DFT results

DD-PBE0 + transition-state theory with r2SCAN prefactors predicts that two H sitting in one O vacancy of amorphous In-Ga-Zn oxide having In:Ga:Zn = 5:1:6 (per-site values, averaged) (remark: a learned potential made the glass; not checked against measurements; a larger cell would probably lower r2SCAN's barrier at some sites) has a log10 of the lowest-barrier hop's rate per second (charge 0, from two H on metals to one H on metal and a hydroxyl, at 100 °C) of -3.4, a log10 of the lowest-barrier hop's rate per second (charge 0, from two H on metals to one H on metal and a hydroxyl, at 250 °C) of 1.4 and a log10 of the lowest-barrier hop's rate per second (charge 0, from two H on metals to one H on metal and a hydroxyl, at 400 °C) of 4.1.